Computed values

We ran HSE06 hybrid DFT on Sc2AsPO6 (R3m) (remark: doubtful: it includes the strain energy of another functional's geometry) and found that its energy of mixing from ScAsO3 and ScPO3 in the R3m structure is 4.234 meV/atom.